Simulation summary

Crystal	System	Theory	Remark	Result
(111) surface of silicon with one F atop every top-layer Si atom	etch step (*Si)3SiF + HF(g) → (*Si)2SiF2 + *SiH (HF breaking the Si-Si back bond), 1.15 nm² cell	transition-state theory on HSE06-D3(BJ)//r2SCAN+rVV10	r2SCAN+rVV10 missed its lab check on barriers	log10 of the rate in s⁻¹ at which a free site reacts over the barrier with the gas at 1 Torr, 25 °C -24.2; log10 of the rate in s⁻¹ at which a free site reacts over the barrier with the gas at 1 Torr, 250 °C -12.5; log10 of the rate in s⁻¹ at which a free site reacts over the barrier with the gas at 1 Torr, 600 °C -6.2
hydroxylated α-cristobalite SiO2(101) with 4.9 single silanols per nm²	etch step (*NH)3SiF + H2O(g) → (*NH)2SiF(OH) + *NH2 (H2O breaking the Si-N back bond; NH in place of three of the site's O neighbours), 1.63 nm² cell	transition-state theory on HSE06-D3(BJ)//r2SCAN+rVV10	r2SCAN+rVV10 missed its lab check on barriers	log10 of the rate in s⁻¹ at which a free site reacts over the barrier with the gas at 1 Torr, 25 °C -12.9; log10 of the rate in s⁻¹ at which a free site reacts over the barrier with the gas at 1 Torr, 250 °C -6.7; log10 of the rate in s⁻¹ at which a free site reacts over the barrier with the gas at 1 Torr, 600 °C -3.3; log10 of the rate constant (s⁻¹) from the adsorbed state at 25 °C -12.9; log10 of the rate constant (s⁻¹) from the adsorbed state at 250 °C -2.2; log10 of the rate constant (s⁻¹) from the adsorbed state at 600 °C 3.4
clean Si0.5Ge0.5(001)-(2×1)	reaction GeH4(g) → GeH3* + H* (dissociative adsorption) at the two atoms of one dimer (bare Si and bare Si), 2.46 nm² cell	transition-state theory on rev-vdW-DF2//r2SCAN+rVV10	r2SCAN+rVV10 missed its lab check on barriers; one random arrangement of the alloy	decadic logarithm of the rate per available site in 1/s, from the gas phase over the barrier, at 1 Torr and 400 °C 2.0; decadic logarithm of the rate per available site in 1/s, from the gas phase over the barrier, at 1 Torr and 600 °C 2.2; decadic logarithm of the rate per available site in 1/s, from the gas phase over the barrier, at 1 Torr and 800 °C 2.4; decadic logarithm of the rate per available site in 1/s, from the gas phase over the barrier, at 1 Torr and 1000 °C 2.6; log10 of the rate constant in s⁻¹ from the adsorbed state at 400 °C 9.4; log10 of the rate constant in s⁻¹ from the adsorbed state at 600 °C 10.0
otherwise H-terminated 4H-SiC(11-20)	reaction SiCl4(g) → SiCl3* + Cl* (dissociative adsorption; SiCl3 goes to the C atom and Cl to the Si atom) at two bonded surface atoms (bare Si and bare C), 1.07 nm² cell	transition-state theory on RPBE//r2SCAN+rVV10	r2SCAN+rVV10 missed its lab check on barriers	decadic logarithm of the rate per available site in 1/s, from the gas phase over the barrier, at 1 Torr and 1100 °C -3.1; decadic logarithm of the rate per available site in 1/s, from the gas phase over the barrier, at 1 Torr and 1350 °C -2.3; decadic logarithm of the rate per available site in 1/s, from the gas phase over the barrier, at 1 Torr and 1600 °C -1.7
(111) surface of germanium with one Cl atop every top-layer Ge atom	etch step (*Ge)3GeCl + HCl(g) → (*Ge)2GeCl2 + *GeH (HCl breaking the Ge-Ge back bond), 1.25 nm² cell	transition-state theory on rev-vdW-DF2//r2SCAN+rVV10	r2SCAN+rVV10 missed its lab check on barriers	log10 of the rate in s⁻¹ at which a free site reacts over the barrier with the gas at 1 Torr, 25 °C -35.3; log10 of the rate in s⁻¹ at which a free site reacts over the barrier with the gas at 1 Torr, 250 °C -19.1; log10 of the rate in s⁻¹ at which a free site reacts over the barrier with the gas at 1 Torr, 600 °C -10.3; log10 of the rate constant (s⁻¹) from the adsorbed state at 25 °C -28.7